Simulation summary

InGaSTe [Pm, no. 6] by AM05 → volume 29.8 Å³/atom
IrCo2 [P-3m1, no. 164], ε_[0001] = -1.2%, uniaxial by DFT (PBEsol) (remark: not the ground state) → net magnetic moment 1.09 μB/atom
orthorhombic MgGeN2 [Pna21, no. 33], (100) biaxial strain, ε∥ = +3%, ε⊥ = 0 by PBE+D3 → energy relative to the unstrained cell 21.50 meV/atom, mean in-plane stress, positive in tension 8.899 GPa
Sc2AgGeN4 [P-6m2] by revPBE (remark: doubtful: it includes the strain energy of another functional's geometry) → formation energy -0.34 eV/atom
Ru3Cu4Al3 [Pm], at 2.5 GPa by DFT (r2SCAN) → volume 12.7 Å³/atom
BaSr2Hf3O9 [P-3m1, no. 164] by WC → calculated smallest direct gap 3.818 eV
PbZnSe2, sheet, +1.5% biaxial strain in its plane by PBE0@PBE (remark: doubtful) → electron affinity 4.68 eV
TiSSe [P21/m, no. 11] by PBE+D3(BJ) → mean distance from the Ti site to its 6 nearest neighbours 2.476 Å
Ac [Fm-3m] by DFT (r2SCAN) → calculated band gap 0.00 eV
MgBa2Ca2Pd3O8 [P4/mmm, no. 123] by DFT (PBEsol) → formation energy -1.77 eV/atom
AuZr2 [I4/mmm, no. 139] by DFT (r2SCAN) (remark: without LO-TO splitting) → highest zone-center phonon frequency 217 cm-1
AgAlSSe [R3m] by DFT (r2SCAN) → volume 23.4 Å³/atom
Co2Al13Cd [Amm2, no. 38] by DFT (PBE) → volume 16.6 Å³/atom
GaAl2Sb3 [P3m1, no. 156] by DFT (PBE) → volume 30.0 Å³/atom
ZrGeO4 [P-4m2, no. 115], at p = 6 GPa by DFT (PBEsol) → mean electron effective mass 0.27 m_e
CaCdAsBr [Pmm2] by PET-OMAD-S (machine-learned potential) → formation energy -0.86 eV/atom
BaCa3O4 [C2/m], -2.25% biaxial strain in the (010) plane, other dimensions held by rigid-ion Morse (force field) → energy relative to the unstrained cell 11.05 meV/atom, mean in-plane stress, positive in tension -5.507 GPa
TiTa [Cmmm, no. 65], -0.5% (010) biaxial strain by DFT (LDA) → density of states at the Fermi level 1.865 states/eV per atom, mean Fermi velocity 3.440 10⁵ m/s
CSiO4 [Cmmm, no. 65] by HSE06@PBE → calculated band gap 4.23 eV
ZrMoN2 [P-3m1, no. 164] by DFT (LDA) → density of states within about 0.2 eV of the Fermi level 0.328 states/eV per atom, mean Fermi velocity 3.617 10⁵ m/s
MoCo2B4 [Immm, no. 71], +1.5% (010) biaxial strain by PET-MAD-S 1.6 (machine-learned potential) → energy relative to the unstrained cell 6.645 meV/atom, mean in-plane stress, positive in tension 8.690 GPa
RuIrCuAg [P4mm, no. 99] by DFT (PBEsol) → calculated band gap 0.00 eV
BaNi2AsSb [I4mm], +4.5% uniaxial strain along [001] by DFT (r2SCAN) → density of states within about 0.2 eV of the Fermi level 0.690 states/eV per atom
Cs2TeBrF6 [Fm-3m] by PET-MAD-S 1.6 (machine-learned potential) → lowest optical phonon at the zone centre (negative if imaginary) -72.52 cm⁻¹